According to RPBE on rescaled r²SCAN geometries, a free-standing 2.18 nm thick (111) film of NiSi2 (Fm-3m) (21 atomic layers, both faces Si-terminated and cut 0.78 Å above the next Ni layer) (remark: this method missed its lab check on elements' work functions) has an electron work function of 4.47 eV. At the rev-vdW-DF2 level, an adlayer of Cp on Si-terminated CoSi$_{2}$(111) (1.49 nm² surface supercell) shows a work function at an adsorbate density of 2.7 nm⁻² of 3.91 eV, an adsorbate Bader charge, averaged over the adlayer, at 2.7 adsorbates/nm² of -0.90 e, a work function at an adsorbate density of 4.0 nm⁻² of 4.06 eV, an adsorbate Bader charge, averaged over the adlayer, at 4.0 adsorbates/nm² of -0.97 e, a work function at an adsorbate density of 4.7 nm⁻² of 4.06 eV and an adsorbate Bader charge, averaged over the adlayer, at 4.7 adsorbates/nm² of -0.92 e. According to r²SCAN+rVV10, pseudomorphic Ag on Ta(100) (1 monolayer) has an E$_{vac}$ − E$_{F}$ of 4.39 eV, a shortest distance between the first layer and substrate Ta atoms of 2.90 Å, a Bader charge per atom in the first layer of -0.47 e, a magnitude of the topmost atomic layer's Hirshfeld magnetic moment per atom (spin only) of 0.00 μ_B and a surface d-band center vs. E$_{F}$, top layer of -4.69 eV. According to r²SCAN+rVV10, one Sr atom on free-standing pristine graphene (where it lands, in a periodic sheet of 72 atoms) has a WF, atom side of 3.22 eV. According to rev-vdW-DF2, an adlayer of CN on N/Ti-terminated TiN(100) (1.07 nm² cell) has a work function at an adsorbate density of 6.5 nm⁻² of 7.04 eV, an adsorbate Bader charge, averaged over the adlayer, at 6.5 adsorbates/nm² of -0.62 e, a work function at an adsorbate density of 8.4 nm⁻² of 7.90 eV, an adsorbate Bader charge, averaged over the adlayer, at 8.4 adsorbates/nm² of -0.57 e, a work function at an adsorbate density of 10.2 nm⁻² of 8.69 eV and an adsorbate Bader charge, averaged over the adlayer, at 10.2 adsorbates/nm² of -0.51 e. At the r²SCAN+rVV10 level, an isolated Pt atom on suspended graphene with a 555-777 reconstructed double vacancy (initial adsorption site, periodic layer of 70 atoms per supercell) shows a WF, atom side of 4.52 eV. At the r²SCAN+rVV10 level, a lone Cs atom on free-standing graphene with a divacancy edge-decorated by one H per rim atom (4 rim atoms) (initial adsorption site, periodic layer of 74 atoms per supercell) shows a WF, atom side of 2.55 eV. According to r²SCAN+rVV10, pseudomorphic Os on Mo(100) (2 monolayers) (remark: the slab's magnetism may be an artefact) has an E$_{vac}$ − E$_{F}$ of 4.70 eV, a shortest distance between the first layer and substrate Mo atoms of 2.74 Å, a Bader charge per atom in the first layer of -0.29 e, a magnitude of the topmost atomic layer's Hirshfeld magnetic moment per atom (spin only) of 0.01 μ_B and a surface d-band center vs. E$_{F}$, top layer of -1.92 eV. At the r2SCAN level, a suspended (0001)-oriented film, 0.8 nm in thickness, of MoP (P$\bar{6}$m2) (5-atomic-layer slab with two P-terminated surfaces) (remark: this method missed its lab check on elements' work functions) shows an electron work function of 5.65 eV. According to rev-vdW-DF2, an adlayer of atomic Si on Si-terminated C49-TiSi2(021) (axes a < c < b) (1.36 nm² surface supercell) has a work function at an adsorbate density of 15.5 nm⁻² of 4.83 eV and an adsorbate Bader charge, averaged over the adlayer, at 15.5 adsorbates/nm² of -0.06 e. At the r²SCAN+rVV10 level, pseudomorphic Ta/Zr(0001) (coverage of 1 monolayer) (remark: the slab's magnetism may be an artefact) shows an E$_{vac}$ − E$_{F}$ of 4.55 eV, a shortest distance between the first layer and substrate Zr atoms of 2.93 Å, a magnitude of the topmost atomic layer's Hirshfeld magnetic moment per atom (spin only) of 0.37 μ_B and a surface d-band center vs. E$_{F}$, top layer of 0.84 eV. According to RPBE on rescaled r²SCAN geometries, a free-standing wire, 0.57 nm across and running along [111], of Ta (Im$\bar{3}$m) (4 atoms in one repeat length) (remark: this method missed its lab check on elements' work functions; partly reconstructed from the ideal cut) has an electron work function of 3.74 eV. At the PBEsol on rescaled r²SCAN geometries level, a suspended (0001)-oriented film, 1.28 nm in thickness, of WC (P$\bar{6}$m2) (9-atomic-layer slab with two W-terminated surfaces) (remark: this method missed its lab check on elements' work functions) shows an electron work function of 5.01 eV. At the rev-vdW-DF2 level, H adatom layer on the (111) face of iridium (1.03 nm² surface supercell) shows a work function at an adsorbate density of 7.8 nm⁻² of 5.63 eV, an adsorbate Bader charge, averaged over the adlayer, at 7.8 adsorbates/nm² of -0.05 e, a work function at an adsorbate density of 9.7 nm⁻² of 5.61 eV, an adsorbate Bader charge, averaged over the adlayer, at 9.7 adsorbates/nm² of -0.05 e, a work function at an adsorbate density of 11.6 nm⁻² of 5.59 eV and an adsorbate Bader charge, averaged over the adlayer, at 11.6 adsorbates/nm² of -0.05 e. At the PBEsol on rescaled r²SCAN geometries level, a suspended (110)-oriented film, 4.01 nm in thickness, of Mo (Im$\bar{3}$m) (18 monolayers) (remark: this method missed its lab check on elements' work functions) shows an electron work function of 4.67 eV. According to r2SCAN, a free-standing 0.59 nm thick (001) film of NbAs (I41md) (4 atomic layers, unlike faces with the top one Nb-terminated, with 8.3 Cl atoms/nm² adsorbed in an ordered layer on the top face) (remark: this method missed its lab check on elements' work functions) has an electron work function W, mean of the top and bottom sides of 5.32 eV.